Computed values

Task: estimate the GGA-PBE result for In substituting for Ge (site 2 of 3) in Ge3Si3N8 (space group Cc) (1 in 6).
Answer: substitutional energy 2.93 eV

Task: estimate the r²SCAN result for the (101) surface of TiSb2 (space group I4/mcm) (8.8 Å film).
Answer: N(E) within ~0.2 eV of EF 0.613 states/eV per atom

Q: What does GGA-PBE give for a (100)-oriented β-GaAlO₃ surface (space group C2/m) (5.9 Å thick)?
A: The ionization potential is 6.83 eV.

Task: estimate the HSE06@PBE result for the (110) surface of MgGeP2 (space group I-42d) (8.2 Å film).
Answer: EA 4.07 eV